TASK predicts that V_Si near the nitrided SiO$_{2}$/4H-SiC interface on the polar faces (5.8 Å into the 4H-SiC from interface 1, the Si face, (0001), of 4H-SiC against nitrided SiO2, at a site bonded to 4 C) (remark: one site in one model; the defect moves or rebonds away from this site; the same calculation in HSE06 missed its lab check) has an E(0/-1) − E$_{V}$ in terms of the 4H-SiC valence band edge of 1.10 eV. optB88-vdW//rev-vdW-DF2 predicts that the surface reaction N$_{2}$H$_{4}$(ads) → 2 NH$_{2}$(ads) on Rh(211) with CH$_{2}$CHCH$_{2}$ preadsorbed at a coverage of 2.8 nm⁻² (cell cross-section 1.07 nm^2) (remark: the same calculation in rev-vdW-DF2 missed its lab check on clean surfaces' barriers) has a barrier height from the adsorbed reactant to the transition state of 0.41 eV, a transition-state energy relative to the separately adsorbed products of 2.09 eV and a transition-state energy relative to that on the clean surface, both referenced to the gas phase of 0.56 eV. LC-ωPBE-D3(BJ)/SMD//B3LYP-D4 with no outer waters gives the reaction [Ir(H$_{2}$O)$_{6}$]³⁺ + C$_{3}$H$_{2}$O$_{4}$²⁻ ⇌ [Ir(C$_{3}$H$_{2}$O$_{4}$)(H$_{2}$O)$_{4}$]⁺ + 2 H$_{2}$O in aqueous solution (ligand, in any protonation state: malonate) (remark: the same calculation in ωB97M-V/SMD missed its lab check; the method's mean absolute error on like measurements is 10.4 log units) a decadic logarithm of the complexation constant at 25 °C of 27.3. RPBE//rev-vdW-DF2 predicts that the reaction MoO2(acac)2* → MoO2(CH3C(O)CC(CH3)O)(acac)* + H* on Mo(110) precovered with 9.1 CO per nm² (1.75 nm² cell, acac: acetylacetonate) has a transition-state level on the energy profile, with the gas-phase reactant as zero of 1.94 eV and a transition-state energy relative to that on the clean surface, both referenced to the gas phase of 3.98 eV. r2SCAN predicts that a defect pair of hafnium-site silicon and hafnium-site tantalum ($\mathrm{Si_{Hf}}$–$\mathrm{Ta_{Hf}}$) in HfO$_{2}$ (Pca2$_{1}$) (charge +1, C1 symmetry, atom: the defect's Si, with 4 O as neighbours) (remark: the structure may be metastable in r2SCAN) has an on-site IFC along the stiffest principal axis (rest of the lattice fixed) of 39.8 eV/Å², an intermediate principal value of the onsite force-constant tensor Φ$_{ii}$ (all other atoms clamped) of 36.2 eV/Å² and an on-site IFC (softest axis, other atoms fixed) of 25.9 eV/Å². r2SCAN gives an In atom (bonded to 6 O; to 7 O without the defect; 2.39 Å from the defect) at an O vacancy (charge +2; the missing O was bonded to 1 In and 2 Ga; nearest metals In at 2.4 Å, Ga at 2.4 Å, Zn at 2.7 Å, Zn at 2.8 Å and Zn at 3.0 Å) in amorphous multicomponent oxide with In, Ga and Zn cations in a mole ratio of 1:2:1 (remark: not checked against measurements; a learned potential made the glass; without the cell's charged background, about 0.2 eV higher per unit of positive charge; with the core hole its sign may differ) an initial-state chemical shift of the In 1s binding energy from its mean in the defect-free film of 0.06 eV and an initial-state indium 1s core-electron binding energy minus that of the same atom without the defect of 0.06 eV. r2SCAN gives WC (P$\bar{6}$m2) (structure type WC, uniaxial strain ⊥ (11$\bar{2}$0), laterally clamped) a dilatation at 36% applied strain in tension of 36.0 %. ωB97M-V//r²SCAN+rVV10 predicts that the reaction O-Hf(NEtMe)3* + H2S → O-Hf(NEtMe)2(SH)* + HNEtMe (co-reactant's ligand exchange; following O-H* + Hf(NEtMe)4 → O-Hf(NEtMe)3* + HNEtMe; the grafted Hf is bonded to one O and one OH of the surface) on α-cristobalite SiO$_{2}$(101) terminated by 4.9 non-geminal single silanol groups per nm² (periodic surface cell, 1.63 nm²) (remark: r2SCAN+rVV10 missed its lab check on barriers; a lower path may exist; the saddle may be that of another motion) has an energy barrier from a local minimum to a saddle point, largest along the path of 0.53 eV, a TS energy vs. separated reactants of 0.07 eV and a reverse barrier (largest rise from a minimum to a saddle) of 0.73 eV. r²SCAN on r²SCAN+rVV10 geometries gives a surface Ni atom (bonded to 4 Si, and to Cl of the adsorbate; 0.2 Å above the adsorbate-free surface's top heavy atom; one of 2 alike) beside intact adsorbed GeCl4 on clean NiSi(010) (Pnma setting, b the shortest axis) (adsorbate coverage of 0.89 per nm²) (remark: the thin slab distorts; the surface is metastable, as it has a lower form; partly dissociated, with a bond stretched by over 18%; at best metastable, as a reacted form is lower) a ground-state Bader charge of Ni of -0.29 e and a Bader atomic charge q(Ni) in the core-hole final state, hole charge counted of 0.06 e. optB88-vdW//rev-vdW-DF2 gives the elementary step WOF$_{4}$* → WOF$_{3}$* + F* on the Si termination of tetragonal WSi$_{2}$(112) at 12.1 nm⁻² O precoverage (cell cross-section 1.24 nm^2) (remark: the same calculation in rev-vdW-DF2 missed its lab check on clean surfaces' barriers; the surface itself rearranges; the layer rearranges into a higher form than its reference, and a lower one may exist; the barrier may be too high, as the path starts above the reactants' lowest state; may include a further rebuilding of the surface; DFT didn't follow the whole path; an earlier saddle may be higher) a transition-state energy relative to the separately adsorbed products of 1.74 eV. HSE06 + one-dimensional multiphonon theory gives gallium-site gold ($\mathrm{Au_{Ga}}$) in beta-Ga$_{2}$O$_{3}$ (C2/m) (Ga site, CN = 6 (O), d$_{avg}$ = 2.00 Å, M = 1 μB (q = -1), 0 μB (q = -2)) (remark: it has rearranged away from the named sites; a lower electronic state was found; one vibration describes it poorly; such values missed their lab check badly, and real capture can be far faster) a σ$_{n}$ (direct multiphonon, 300 K, q = -1) of 1.9e-24 cm², a σ$_{n}$ (direct multiphonon, 450 K, q = -1) of 5.8e-22 cm² and a direct multiphonon rate coefficient for electron capture at T = 300 K into the defect with initial charge q = -1 of 4.2e-17 cm³/s. RPBE on r²SCAN geometries predicts that Cr on Ti's site in Ti (P63/mmc) has a Cr magnetic moment of 2.75 μB.